At the PBEsol level, Si: silicon with 1 C, 1 P and 1 H added, and 1 Si removed, in charge state +2, structure 7d9f0c shows an E − E_initial of -2.40 eV.